{"compound": "tetragonal SrTiO3", "space_group": "I4/mcm", "system": "Mg on Ti's site next to interstitial H, charge -1, Cs symmetry, local vibrational mode: the 2nd highest of 3, a bend or wag of H across its bond to O", "method": "r2SCAN", "remark": "the perfect host has unstable modes in r2SCAN", "harmonic wavenumber [cm-1]": 987, "harmonic wavenumber (²⁶Mg in place of ²⁴Mg at the defect's Mg) [cm-1]": 986}